First-principles data

* amorphous SiO2 with 4.1×10¹⁴ OH/cm², reaction [C7H17NO2Si]H* + HfCl4 → [C7H17NO2Si]HfCl3* + HCl at a full inhibitor layer of (3-aminopropyl)triethoxysilane (bound by APTES + H* → SiC7H18NO2* + C2H6O; 1.4 per nm²), less one molecule per cell,, 1.45 nm² cell, gas at 10 Pa: transition-state theory on rev-vdW-DF2//r²SCAN+rVV10 (remark: not checked against measurements; no saddle was found; one patch of a glass that a learned potential made; the products lie above the transition state; the slab has a lower form; with estimated vibrations) log10 of the net rate per site in s⁻¹, ignoring competing reactions (150 °C) -14.1, log10 of the net rate per site in s⁻¹, ignoring competing reactions (250 °C) -9.0, log10 of the net rate per site in s⁻¹, ignoring competing reactions (350 °C) -6.8